1. wurtzite GaN (space group P6_3mc), phosphorus-for-nitrogen substitution neighboring a nitrogen monovacancy, charge 0, spin 1/2, about Cs symmetry, nucleus: Ga with 4 N at 1.94 to 1.96 Å, 5.57 Å from the atom with the most spin, mean of 2 alike: PBEsol on HSE06 geometries ⁶⁹Ga quadrupole coupling constant 5.13 MHz, spin density integrated over the atom's Voronoi cell 0.006 electrons
2. monoclinic Ga2O3, gallium monovacancy, charge 0, spin 1/2, on the Ga site with 4 O at a mean 1.84 Å, about C1 symmetry, nucleus: Ga with 5 O at 1.88 to 2.10 Å, 3.79 Å from the atom with the most spin: HSE06 (remark: this charge is never the stable one) ⁶⁹Ga quadrupole coupling constant 29.2 MHz, EFG asymmetry parameter η 0.88, spin density integrated over the atom's Voronoi cell 0.002 electrons, d-orbital spin population in the atom's PAW sphere 0.001 electrons